First-principles data

Within HSE06, Y_Zr–Y_Zr in monoclinic ZrO2 (charge -1, spin 1/2, about C1 symmetry, nucleus: Zr with 7 O at 2.06 to 2.24 Å, 2.12 Å from the atom with the most spin) (remark: this charge is never the stable one; the isotropic part is numerically unsure by about 3 MHz; the isotropic part lacks core polarization) is found to have an isotropic ⁹¹Zr HFCC of 12.4 MHz.

Within DD-PBE0 on HSE06 geometries, Ga_Hf–Ta_Hf in ordered Hf0.5Zr0.5O2 (space group #7) (polar orthorhombic phase, Hf and Zr in alternate (001) planes, charge -1, spin 1/2, about C1 symmetry, nucleus: Zr with 7 O at 2.08 to 2.29 Å, 3.39 Å from the atom with the most spin) (remark: hardly checked against measurements for such a metal; the isotropic part is numerically unsure by about 3 MHz; the isotropic part lacks core polarization) is found to have an isotropic ⁹¹Zr HFCC of -6.05 MHz.

Si_Hf–Zr_Hf in baddeleyite-type HfO2 (charge +1, spin 1/2, about C1 symmetry, nucleus: Zr with 7 O at 2.01 to 2.52 Å, part of the defect, 4.1 Å from the atom with the most spin) was studied in HSE06 (remark: the isotropic part is numerically unsure by about 3 MHz; the isotropic part lacks core polarization), where its isotropic ⁹¹Zr HFCC equals 0.21 MHz.

Within HSE06, Zr_Al–Zr_Al in wurtzite AlN (charge -1, spin 1/2, about Cs symmetry, nucleus: Zr with 5 N at 2.10 to 2.79 Å, part of the defect, 2.79 Å from the atom with the most spin) (remark: hardly checked against measurements for such a metal; much of the isotropic part may be the PAW potential's error; the isotropic part is numerically unsure by about 3 MHz; the orbital term is left out, and may be large; the isotropic part lacks core polarization) is found to have an isotropic ⁹¹Zr HFCC of -13.7 MHz.

Within HSE06, a vacancy of O next to a vacancy of Si in ZrSiO4 (space group I41/amd) (charge -1, spin 1/2, about C1 symmetry, nucleus: Zr with 8 O at 1.92 to 2.38 Å, 4.51 Å from the atom with the most spin) (remark: this charge is never the stable one; the isotropic part is numerically unsure by about 3 MHz; the isotropic part lacks core polarization) is found to have an isotropic ⁹¹Zr HFCC of -3.89 MHz.